Within DFT (PBEsol), the (010) face of ScPdAg (Cmcm, orthorhombic) (13.7 Å film) is found to have a surface energy γ of 1.77 J m-2.
Within vdW-DF3-opt1, the (311) face of Cu3Au-type TiIr₃ (6.9 Å film) (remark: doubtful: it includes the strain energy of another functional's geometry) is found to have a surface energy γ of 3.39 J m-2.
Within r2SCAN meta-GGA, the (100) face of Cs₂HgSnTe₄ (I4̄2m, tetragonal) (9.0 Å film) is found to have a surface energy γ of 0.18 J m-2.
Within PET-OMAD-S (machine-learned potential), the (100) face of Cu₅In (Cmmm, orthorhombic) (7.6 Å film) is found to have a surface energy γ of 1.47 J m-2.